- intermediate in the gas-phase formation of Rh(C2H5)(PF3)2 and Al(C2H5)2Cl from RhCl(PF3)2 and Al(C2H5)3 via ligand exchange, singlet state, old and new bonds both present: PW6B95-D3(BJ)//ωB97X-D3(BJ) (remark: not checked against measurements) relative enthalpy ΔH at 298 K (isolated reactants taken as zero) -178.4 kJ/mol
- intermediate in the gas-phase formation of TaBr4Cl and TiBrCl3 from TaBr5 and TiCl4 via ligand exchange, singlet state, old and new bonds both present: r2SCAN-D4//ωB97X-D3(BJ) (remark: not checked against measurements) relative enthalpy ΔH at 298 K (isolated reactants taken as zero) -19.6 kJ/mol
- reactant complex (RC) for the ligand-exchange reaction SnCl2 + Al(C2H5)3 → Sn(C2H5)Cl + Al(C2H5)2Cl in the gas phase, spin singlet: r2SCAN-D4//ωB97X-D3(BJ) (remark: not checked against measurements) relative enthalpy ΔH at 298 K (isolated reactants taken as zero) -57.5 kJ/mol
- entrance complex for the Nb(CH2)(CH3)2Cl2 + NH3 abstraction channel of the gas-phase Nb(CH3)3Cl2 + NH2 reaction, spin doublet: PW6B95-D3(BJ)//ωB97X-D3(BJ) (remark: not checked against measurements) relative enthalpy ΔH at 298 K (isolated reactants taken as zero) -53.4 kJ/mol
- the reactant complex of the gas-phase protolysis VOCl3 + HN(CH3)2 → VO(N(CH3)2)Cl2 + HCl, singlet: r2SCAN-D4//ωB97X-D3(BJ) (remark: not checked against measurements) relative enthalpy ΔH at 298 K (isolated reactants taken as zero) -76.9 kJ/mol
- reactant-side complex (gas-phase protolysis, RuCl2(CO)3 + N2H4 → Ru(NH2NH)Cl(CO)3 + HCl), spin singlet: PBE0-D3(BJ)//ωB97X-D3(BJ) (remark: not checked against measurements) relative enthalpy ΔH at 298 K (isolated reactants taken as zero) -170.2 kJ/mol
- reactant complex of Ta(N(CH3)2)5 + CH3 → Ta(CH3NCH2)(N(CH3)2)4 + CH4 (gas-phase abstraction), spin doublet: r2SCAN-D4//ωB97X-D3(BJ) (remark: not checked against measurements) relative enthalpy ΔH at 298 K (isolated reactants taken as zero) -5.2 kJ/mol
- reactant complex of the gas-phase reaction Mo(N(CH3)2)4 + Si(OH)(NH2)3 → Mo(OSi(NH2)3)(N(CH3)2)3 + HN(CH3)2, singlet; second reactant: a molecular model of a silanol on nitride; surface modeled: silicon nitride: r2SCAN-D4//ωB97X-D3(BJ) (remark: not checked against measurements; spin-contaminated) relative enthalpy ΔH at 298 K (isolated reactants taken as zero) -35.6 kJ/mol
- the product complex of the gas-phase ligand exchange Cu(acac)2 + AlI3 → Cu(acac)I + Al(acac)I2, doublet; acac: acetylacetonate: r2SCAN-D4//ωB97X-D3(BJ) (remark: not checked against measurements) relative enthalpy ΔH at 298 K (isolated reactants taken as zero) -189.0 kJ/mol
- the reactant complex of the gas-phase ligand exchange BBr(CH2CH3)2 + Zn(C2H5)2 → B(CH2CH3)3 + Zn(C2H5)Br, singlet: r2SCAN-D4//ωB97X-D3(BJ) (remark: not checked against measurements) relative enthalpy ΔH at 298 K (isolated reactants taken as zero) -22.4 kJ/mol
- reactant complex of the gas-phase protolysis Co(Me-amd)2 + N2H4 → Co(Me-amd)(NH2NH) + HMe-amd, quartet; HMe-amd: N,N'-dimethylacetamidine, Me-amd: N,N'-dimethylacetamidinate: r2SCAN-D4//ωB97X-D3(BJ) (remark: not checked against measurements) relative enthalpy ΔH at 298 K (isolated reactants taken as zero) -53.4 kJ/mol
- reactant complex for gas-phase oxidative addition of CH3OH to RhCl(PF3) to give RhH(CH3O)Cl(PF3), in the S = 1 spin state: ωB97M-V//ωB97X-D3(BJ) (remark: not checked against measurements) relative enthalpy ΔH at 298 K (isolated reactants taken as zero) -68.8 kJ/mol
- gas-phase MoO2Cl2 + GeH2 → MoO2(GeH2Cl)Cl insertion intermediate, singlet state, old and new bonds both present: PW6B95-D3(BJ)//ωB97X-D3(BJ) (remark: not checked against measurements) relative enthalpy ΔH at 298 K (isolated reactants taken as zero) -132.7 kJ/mol
- entrance complex for the MoCl3 + GeH3Cl abstraction channel of the gas-phase MoCl4 + GeH3 reaction, total spin 3/2: PBE0-D3(BJ)//ωB97X-D3(BJ) (remark: not checked against measurements) relative enthalpy ΔH at 298 K (isolated reactants taken as zero) -52.4 kJ/mol
- the product complex of the gas-phase ligand exchange Ru(Me-amd)2(CO)2 + AlCl3 → Ru(Me-amd)Cl(CO)2 + Al(Me-amd)Cl2, singlet; Me-amd: N,N'-dimethylacetamidinate: r2SCAN-D4//ωB97X-D3(BJ) (remark: not checked against measurements) relative enthalpy ΔH at 298 K (isolated reactants taken as zero) -188.0 kJ/mol
- the reactant complex of the gas-phase protolysis Al(CH3O)2(CH3) + CH3OH → Al(CH3O)3 + CH4, singlet: PBE0-D3(BJ)//ωB97X-D3(BJ) (remark: not checked against measurements) relative enthalpy ΔH at 298 K (isolated reactants taken as zero) -86.8 kJ/mol